First-principles data

[r2SCAN+rVV10] glassy SrTiO3, reaction Sr-O + H2 → Sr-H + H-O of one molecule with one Sr-O bond, transition state, typical 2.36 Å bond, attacked Sr [8 O], leaving O [1 Ti, 3 Sr, 102°, 110° and 118° to the bond] (remark: a learned potential made the glass; other bonds change too; reducing the cations instead may be far more favourable; the attacked bond doesn't fully break): partial-Hessian imaginary frequency (remaining host atoms fixed) = 188 cm^-1, d(Sr–O) between the attacked and leaving atoms = 2.48 angstrom, Sr–H attack distance (target atom to the attacking atom of the molecule) = 2.57 angstrom, internuclear distance r between the attacking and transferred H atoms of the molecule = 2.17 angstrom, interatomic distance between the departing O and the migrating H = 0.98 angstrom
[r2SCAN+rVV10] glassy Al3O3N, reaction Al-N + H2 → Al-H + H-N of one molecule with one Al-N bond, at one 1.85 Å bond picked as typical, with the attacked Al bonded to 2 O and 2 N, and the leaving N to 4 Al at angles of 85°, 107° and 125° to the bond, at the transition state (remark: a learned potential made the glass; other bonds change too; the attacked bond doesn't fully break): partial-Hessian imaginary frequency (remaining host atoms fixed) = 300 cm^-1, d(Al–N) between the attacked and leaving atoms = 2.01 angstrom, Al–H attack distance (target atom to the attacking atom of the molecule) = 2.29 angstrom, internuclear distance r between the attacking and transferred H atoms of the molecule = 1.12 angstrom, interatomic distance between the departing N and the migrating H = 1.19 angstrom
[r2SCAN+rVV10] amorphous Nb2O5, reaction Nb-O + H2 → Nb-H + H-O of one molecule with one Nb-O bond, at one 1.89 Å bond picked as typical, with the attacked Nb bonded to 7 O, and the leaving O to 2 Nb at an angle of 139° to the bond, at the transition state (remark: a learned potential made the glass; other bonds change too; reducing the cations instead may be far more favourable; the attacked bond doesn't fully break): partial-Hessian imaginary frequency (remaining host atoms fixed) = 968 cm^-1, d(Nb–O) between the attacked and leaving atoms = 2.10 angstrom, Nb–H attack distance (target atom to the attacking atom of the molecule) = 1.85 angstrom, internuclear distance r between the attacking and transferred H atoms of the molecule = 0.99 angstrom, interatomic distance between the departing O and the migrating H = 1.20 angstrom
[r2SCAN+rVV10] glassy La2Si2O7, reaction La-O + CH3OH → La-OCH3 + H-O of one molecule with one La-O bond, at the first-order saddle point, one 2.74 Å La–O bond taken as typical, attacked La bonded to 7 O, leaving O to 4 La angled at 94°, 105°, 133° from the bond (remark: a learned potential made the glass; other bonds change too): partial-Hessian imaginary frequency (remaining host atoms fixed) = 286 cm^-1, d(La–O) between the attacked and leaving atoms = 3.98 angstrom, interatomic distance from the attacked La center to the O of the reacting molecule = 2.47 angstrom, interatomic distance between the reacting molecule's O and the migrating H = 1.01 angstrom, interatomic distance between the departing O and the migrating H = 1.60 angstrom
[r2SCAN+rVV10] glassy ZrSiO4, reaction Si-O + NH3 → Si-NH2 + H-O of one molecule with one Si-O bond, at one 1.67 Å bond picked for a low transition state, with the attacked Si bonded to 4 O, and the leaving O to 1 Si and 2 Zr at angles of 98° and 105° to the bond, at the transition state (remark: a learned potential made the glass; other bonds change too; a higher saddle may lie on the way): partial-Hessian imaginary frequency (remaining host atoms fixed) = 463 cm^-1, d(Si–O) between the attacked and leaving atoms = 2.90 angstrom, interatomic distance from the attacked Si center to the N of the reacting molecule = 1.77 angstrom, interatomic distance between the reacting molecule's N and the migrating H = 1.35 angstrom, interatomic distance between the departing O and the migrating H = 1.15 angstrom
[r2SCAN+rVV10] glassy Ta2O5, reaction Ta-O + HBr → Ta-Br + H-O of one molecule with one Ta-O bond, at one 1.9 Å bond picked for a low transition state and for a low product, with the attacked Ta bonded to 5 O, and the leaving O to 2 Ta at an angle of 147° to the bond, at the transition state (remark: a learned potential made the glass; the attacked bond doesn't fully break): partial-Hessian imaginary frequency (remaining host atoms fixed) = 232 cm^-1, d(Ta–O) between the attacked and leaving atoms = 1.96 angstrom, interatomic distance from the attacked Ta center to the Br of the reacting molecule = 3.20 angstrom, interatomic distance between the reacting molecule's Br and the migrating H = 1.53 angstrom, interatomic distance between the departing O and the migrating H = 1.48 angstrom
[r2SCAN+rVV10] amorphous ZnSnO3, reaction Sn-O + H2 → Sn-H + H-O of one molecule with one Sn-O bond, at one 1.96 Å bond picked for a low product, with the attacked Sn bonded to 5 O, and the leaving O to 1 Sn and 2 Zn at angles of 110° and 112° to the bond, at the transition state (remark: a learned potential made the glass; other bonds change too; reducing the cations instead may be far more favourable; the attacked bond doesn't fully break): partial-Hessian imaginary frequency (remaining host atoms fixed) = 129 cm^-1, d(Sn–O) between the attacked and leaving atoms = 2.00 angstrom, Sn–H attack distance (target atom to the attacking atom of the molecule) = 2.39 angstrom, internuclear distance r between the attacking and transferred H atoms of the molecule = 0.78 angstrom, interatomic distance between the departing O and the migrating H = 1.83 angstrom
[r2SCAN+rVV10] organosilicate glass (SiCOH) in porous form (methyl:Si = 2:3, cell formula Si27C18O45H54), reaction Si-CH3 + H2S → Si-SH + CH4 of one molecule with one Si-CH3 bond, TS for breaking one 1.84 Å Si-C bond singled out for low TS energy, attacked Si center bearing 3 O and 1 C, outgoing C attached to 3 H and 1 Si with its other bonds 111°, 111° and 112° from the one that breaks (remark: the glass is a bond-switching model): partial-Hessian imaginary frequency (remaining host atoms fixed) = 618 cm^-1, d(Si–C) between the attacked and leaving atoms = 2.14 angstrom, interatomic distance from the attacked Si center to the S of the reacting molecule = 2.58 angstrom, interatomic distance between the reacting molecule's S and the migrating H = 1.85 angstrom, interatomic distance between the departing C and the migrating H = 1.27 angstrom
[r2SCAN+rVV10] glassy GeS2, reaction S-S + HBr → S-Br + H-S of one molecule with one S-S bond, at one 2.06 Å bond picked for a low transition state, with the attacked S bonded to 1 S and 1 Ge, and the leaving S to 2 S at an angle of 107° to the bond, at the transition state (remark: a learned potential made the glass; the highest of 3 saddles; a higher saddle may lie on the way): partial-Hessian imaginary frequency (remaining host atoms fixed) = 413 cm^-1, r(S_attacked···S_leaving) = 2.08 angstrom, interatomic distance from the attacked S center to the Br of the reacting molecule = 3.64 angstrom, interatomic distance between the reacting molecule's Br and the migrating H = 2.35 angstrom, interatomic distance between the departing S and the migrating H = 1.39 angstrom
[r2SCAN+rVV10] amorphous silicon oxycarbide with 9% C and no H (modelled as Si42C10O64), reaction Si-C + H2S → Si-SH + H-C of one molecule with one Si-C bond, at one 1.97 Å bond picked for a low product, with the attacked Si bonded to 3 O and 1 C, and the leaving C to 4 Si at angles of 100°, 110° and 111° to the bond, at the transition state (remark: the glass is a bond-switching model; the highest of 2 saddles): partial-Hessian imaginary frequency (remaining host atoms fixed) = 249 cm^-1, d(Si–C) between the attacked and leaving atoms = 2.29 angstrom, interatomic distance from the attacked Si center to the S of the reacting molecule = 2.33 angstrom, interatomic distance between the reacting molecule's S and the migrating H = 1.80 angstrom, interatomic distance between the departing C and the migrating H = 3.18 angstrom
[r2SCAN+rVV10] glassy As2Se3, reaction As-Se + H2 → As-H + H-Se of one molecule with one As-Se bond, activated complex for one scissile bond (2.67 Å, chosen for a low TS), attacked As center bound to 3 Se, leaving-group Se to 2 As at 108° to the scissile bond (remark: a learned potential made the glass): partial-Hessian imaginary frequency (remaining host atoms fixed) = 300 cm^-1, d(As–Se) between the attacked and leaving atoms = 4.00 angstrom, As–H attack distance (target atom to the attacking atom of the molecule) = 1.92 angstrom, internuclear distance r between the attacking and transferred H atoms of the molecule = 0.85 angstrom, interatomic distance between the departing Se and the migrating H = 1.93 angstrom
[r2SCAN+rVV10] glassy HfSiO4, reaction Hf-O + HBr → Hf-Br + H-O of one molecule with one Hf-O bond, representative Hf–O bond of 2.11 Å, attacked Hf 6-coordinated by O, leaving O bonded to 1 Si and 2 Hf at 92° and 135° to the bond, transition state (remark: a learned potential made the glass; the attacked bond doesn't fully break): partial-Hessian imaginary frequency (remaining host atoms fixed) = 92 cm^-1, d(Hf–O) between the attacked and leaving atoms = 2.15 angstrom, interatomic distance from the attacked Hf center to the Br of the reacting molecule = 3.29 angstrom, interatomic distance between the reacting molecule's Br and the migrating H = 1.44 angstrom, interatomic distance between the departing O and the migrating H = 1.78 angstrom